Calculated properties

BEEF-vdW predicts that the (110) surface of Cr2Ta2C3 [C2/m] (8.6 Å film) (remark: doubtful: it includes the strain energy of another functional's geometry) has a γ_surf of 3.2 J/m^2.
DFT-LDA predicts that CaGa₂SnO₆ [R3̄] has a V/N of 13 Å³/atom.
optB86b-vdW predicts that Mg6CuGa2 [P-62m] has a near-Fermi-level density of states (DOS, window half-width ≈ 0.4 eV) of 0.371 states/eV per atom.
EAM (force field) gives Mg₂Zr₂Ti [I4/mmm] a G_VRH of 30.22 GPa, an E_Hill of 80.71 GPa, a c11 of 141.3 GPa, a c12 of 42.09 GPa, a c13 of 69.29 GPa and a c33 of 95.90 GPa.
HSE gives the (100) surface of AgVF₆ [C2/m] (thickness t = 3.9 Å) a valence band maximum below the vacuum level of 8.5 eV.
r²SCAN predicts that Co(Pt) in Pt₂Cu₃ [C2/m] (1 in every 12 substituted) has a near-Fermi-level density of states (DOS, window half-width ≈ 0.4 eV) of 0.524 states/eV per atom, a near-EF spin polarization of -8.83 %, a total spin moment per cell of 2.613 μB and a largest on-site spin moment of 2.155 μB.
r²SCAN gives CaLa₂Pd₂ [P4/mbm] a ΔHf of -0.7 eV per atom.
vdW-DF2 predicts that Sn(Ga) in La₅Ru₃Ga₂ [I2₁3] (1 in every 8 substituted) (remark: doubtful: it includes the strain energy of another functional's geometry) has a substitution energy E_sub of 0.0 eV.
r2SCAN+D3(BJ)-ATM gives In(Zn) in Sr₂ZnSi₂O₇ [P4̄2₁m] (1 in every 4 substituted) a total spin moment per cell of 1 μB and a largest on-site spin moment of 0.164 μB.
PET-OMat-S (machine-learned potential) predicts that Co₃RhCu₄Al₈ [Imm2] has a G_VRH of 76.94 GPa, an E_Hill of 196.0 GPa, a highest zone-center phonon frequency of the computed cell of 505.3 cm^-1, an excess enthalpy over a mechanical mixture of Cmme RhCuAl₂ and Cmme CoCuAl₂ of 3.152 meV atom⁻¹, a νH of 0.273 and a longitudinal wave speed cL in a polycrystal of 6.368 km/s.
DFT-LDA gives Si(Ag) in Ti₂Ag [I4/mmm] (1 in every 9 substituted) (remark: doubtful: it includes the strain energy of another functional's geometry) a substitution energy E_sub of -0.6 eV.
r2SCAN+D4 predicts that Se(S) in Ca₂SCl₂ [R3̄m] (1 in every 7 substituted) has a calculated max. energy gap near EF of 4.066 eV and a calculated electronic gap between occupied and empty levels of 4.066 eV.
r²SCAN predicts that BaZnSn₂ [C2/c] has a length of lattice vector a of 5.059 Å, a lattice constant b of 19.42 Å and a unit-cell parameter c of 4.744 Å.
HSE predicts that the (010) surface of ordered CdS₀.₂Se₀.₂Te₀.₆ [Cm] (thickness t = 6.7 Å) has an average distance from each atom to its closest neighbor of 2.645 Å, a film thickness measured between the outermost atomic centers of 5.095 Å and a shortest interatomic distance of 2.477 Å.
r²SCAN predicts that TiV₂C [Cmcm] has a length of lattice vector a of 3.072 Å, a lattice constant b of 8.731 Å, a unit-cell parameter c of 6.856 Å, a mass density of 5.842 g/cc, an average distance from each atom to its closest neighbor of 2.220 Å and a shortest interatomic distance of 2.160 Å.
GGA-PBEsol predicts that Ti₃CrAl₂C₂ [P3m1] has a length of lattice vector a of 2.979 Å and a unit-cell parameter c of 13.34 Å.
GGA-PBEsol gives Ba₂CuSn₃ [Fmmm] a near-Fermi-level density of states (DOS, window half-width ≈ 0.4 eV) of 0.416 states/eV per atom.
HSE gives MgYPd [P6̄2m] a near-Fermi-level density of states (DOS, window half-width ≈ 0.2 eV) of 0.656 states/eV per atom.
GGA-PBEsol gives the (010) surface of Co4Pt3Ni [Immm] (5.6 Å film) a net spin moment of 1.2 μB per atom.
LDA+U gives hexagonal U₃O₈ a largest on-site spin moment of 0.603 μB.
GGA-PBEsol gives Sn(Sb) (site 1 of 4) in ordered In₀.₆Ga₀.₄P₀.₂Sb₀.₈ [Imm2] (1 in every 12 substituted) a substitution energy E_sub of 0.6 eV.
HSE gives a neutral In-on-Sc antisite (site 1 of 4) in Sc4InAl2N7 [Cm] (42-atom cell) a calculated max. energy gap near EF of 2.271 eV and a calculated electronic gap between occupied and empty levels of 2.271 eV.
r²SCAN predicts that neutral V(Au) in Ba₂CaAu [P4/mmm] (supercell of 32 atoms) has a near-Fermi-level density of states (DOS, window half-width ≈ 0.4 eV) of 1.034 states/eV per atom.
r²SCAN gives Ta(Mo) (next to 1 Al, 3 Ti and 4 W) in TiW₂Mo₄Al [R3̄m] (1 in every 16 substituted) a near-Fermi-level density of states (DOS, window half-width ≈ 0.4 eV) of 0.768 states/eV per atom.
GGA-PBEsol gives Mg₄Au₅Cu [P4/mmm] a ΔHf of -0.5 eV per atom.
r2SCAN+D3(BJ) gives Ga(Ta) in 1T-TaS₂ [P3̄m1] (1 in every 9 substituted) a near-Fermi-level density of states (DOS, window half-width ≈ 0.4 eV) of 0.406 states/eV per atom.
BEEF-vdW predicts that the (100) surface of SrCa₅Zn₆ [Cmmm] (thickness t = 7.8 Å) (remark: doubtful: it includes the strain energy of another functional's geometry) has a γ_surf of 0.7 J/m^2.
HSE predicts that neutral V(Ta) in Hf₃TaRu₄ [P4/mmm] (supercell of 32 atoms) has a near-Fermi-level density of states (DOS, window half-width ≈ 0.4 eV) of 0.135 states/eV per atom.
GGA-PBEsol predicts that Ag₂Cu₅ [R3̄m] has an incompressibility of 147 GPa.
GGA-PBEsol predicts that CuPtF6 [R-3] has a lowest optical phonon frequency at Γ (imaginary shown as negative) of 121.0 cm^-1.
DFT-LDA predicts that Se substituting for Sb in LaYSbBi [R3m] (1 in 7) has a near-Fermi-level density of states (DOS, window half-width ≈ 0.4 eV) of 0.193 states/eV per atom.
EAM (force field) predicts that Ti₂Co₂Pd [P4/mbm] has a G_VRH of 35.63 GPa, an E_Hill of 98.17 GPa, a c11 of 155.9 GPa, a c12 of 120.0 GPa, a c13 of 124.8 GPa and a c33 of 154.0 GPa.